First-principles data

Formula; Symmetry; Theory; Result
SrZn2Cl6; C2/c; r2SCAN+rVV10; "electron effective mass for density of states calculations 0.46 m₀; conduction band effective density of states Nc at 300 K 7.8e+18 cm^-3; spacing of the two lowest CBs 0.85 eV; effective mass of holes 6.0 m₀; valence-band density-of-states effective mass 4.9 m₀; Nv at 300 K 2.7e+20 cm^-3"
Sc2WH6; Fm-3m; r²SCAN; "electron effective mass for density of states calculations 1.3 m₀; conduction band effective density of states Nc at 300 K 3.8e+19 cm^-3; spacing of the two lowest CBs 1.06 eV; effective mass of holes 3.6 m₀; valence-band density-of-states effective mass 12 m₀; Nv at 300 K 1e+21 cm^-3"
BaB4O6F2; P21/c; r²SCAN; "electron effective mass for density of states calculations 0.63 m₀; conduction band effective density of states Nc at 300 K 1.3e+19 cm^-3; spacing of the two lowest CBs 0.28 eV; effective mass of holes 7.5 m₀; valence-band density-of-states effective mass 9.2 m₀; Nv at 300 K 7e+20 cm^-3"
Ba2AlNbO6; R-3m; r²SCAN; "electron effective mass for density of states calculations 1.1 m₀; conduction band effective density of states Nc at 300 K 3e+19 cm^-3; spacing of the two lowest CBs 0.23 eV; effective mass of holes 3.2 m₀; valence-band density-of-states effective mass 2.9 m₀; Nv at 300 K 1.3e+20 cm^-3"
Tl2NbBr2Cl4; C2/m; r2SCAN+rVV10; "electron effective mass for density of states calculations 3.7 m₀; conduction band effective density of states Nc at 300 K 1.8e+20 cm^-3; energy separation to the next conduction band of the same spin 0.00 eV; effective mass of holes 4.0 m₀; valence-band density-of-states effective mass 4.3 m₀; Nv at 300 K 2.2e+20 cm^-3"
C13H12Br2N2Zn; P-1; r2SCAN+rVV10; "electron effective mass for density of states calculations 8.8 m₀; conduction band effective density of states Nc at 300 K 6.5e+20 cm^-3; spacing of the two lowest CBs 0.01 eV; effective mass of holes 2.3 m₀; valence-band density-of-states effective mass 3.0 m₀; Nv at 300 K 1.3e+20 cm^-3"
YCsSeS; P63mc; r2SCAN+rVV10; "electron effective mass for density of states calculations 1.2 m₀; conduction band effective density of states Nc at 300 K 3.3e+19 cm^-3; spacing of the two lowest CBs 0.29 eV; effective mass of holes 1.1 m₀; valence-band density-of-states effective mass 3.4 m₀; Nv at 300 K 1.6e+20 cm^-3"
Sc7CoI12; R-3; r2SCAN+rVV10; "electron effective mass for density of states calculations 7.9 m₀; conduction band effective density of states Nc at 300 K 5.6e+20 cm^-3; spacing of the two lowest CBs 0.07 eV; effective mass of holes 5.7 m₀; valence-band density-of-states effective mass 10 m₀; Nv at 300 K 8.1e+20 cm^-3"
LaSrON; Pbcm; r²SCAN; "electron effective mass for density of states calculations 1.1 m₀; conduction band effective density of states Nc at 300 K 2.8e+19 cm^-3; spacing of the two lowest CBs 0.01 eV; effective mass of holes 1.0 m₀; valence-band density-of-states effective mass 2.9 m₀; Nv at 300 K 1.2e+20 cm^-3"
C11H12N2O2; P-1; r2SCAN+rVV10; "electron effective mass for density of states calculations 6.1 m₀; conduction band effective density of states Nc at 300 K 3.7e+20 cm^-3; spacing of the two lowest CBs 0.11 eV; effective mass of holes 4.7 m₀; valence-band density-of-states effective mass 7.8 m₀; Nv at 300 K 5.5e+20 cm^-3"
ZnNaHSe; R-3m; r²SCAN; "electron effective mass for density of states calculations 0.23 m₀; conduction band effective density of states Nc at 300 K 2.8e+18 cm^-3; spacing of the two lowest CBs 0.53 eV; effective mass of holes 0.71 m₀; valence-band density-of-states effective mass 1.1 m₀; Nv at 300 K 2.9e+19 cm^-3"
K2NaLuF6; Fm-3m; r²SCAN; "electron effective mass for density of states calculations 0.55 m₀; conduction band effective density of states Nc at 300 K 1e+19 cm^-3; spacing of the two lowest CBs 2.44 eV; energy offset between the first and second valence bands 0.00 eV"